Calculated properties

4H-ZnS (relaxed from P63mc polymorph 2) was studied in PET-OMAD-S (machine-learned potential), where its energy relative to the P63mc (form 1) phase equals 0.43 meV atom⁻¹.
Within Stillinger-Weber (force field), ZnTe (P63mc, hexagonal) (relaxed from P63mc polymorph 2) is found to have an energy relative to the P63mc (form 1) phase of 0.01 meV atom⁻¹.
3C-SiC (F-43m) was studied in Tersoff (force field), where its energy relative to the P63mc (form 1) phase equals 0.00 meV atom⁻¹.
HfC (P63mc, hexagonal) (relaxed from P63mc polymorph 2) was studied in GGA-PBE, where its energy relative to the P63mc (form 1) phase equals 33.65 meV atom⁻¹.